First-principles data

With transition-state theory on ωB97M-V//r2SCAN+rVV10, we obtain for the reaction O-H* + Hf(OiPr)4 → O-Hf(OiPr)3* + iPrOH (Hf(OiPr)4 = tetraisopropoxohafnium) at a full inhibitor layer of (dimethylamino)trimethylsilane (bound by SiMe3(NMe2) + H* → SiC3H9* + C2H7N; 2.8 per nm²) on a-SiO2 (4.1 OH/nm²) (1.45 nm² surface unit cell, gas-phase pressure of 10 Pa) (remark: not checked against measurements; one patch of a glass that a learned potential made; the slab has a lower form; with estimated vibrations) an Arrhenius activation energy referenced to the adsorbed state at 250 °C of 1.01 eV, a common logarithm of the forward reaction rate coefficient (per second, from the adsorbed state) at 250 °C of -0.1, a decadic logarithm of the reverse reaction rate constant, k in s⁻¹, at 250 °C of 9.0 and a lg of the reactive collision probability at the surface at 250 °C of -12.0.